Calculated properties

huntite-type YGa3(BO3)4 (R32)
functional: r2SCAN
remark: signs depend on the cell's orientation
ionic part of the EO coefficient r11: -0.54 pm/V
ionic part of the EO coefficient r41: -0.08 pm/V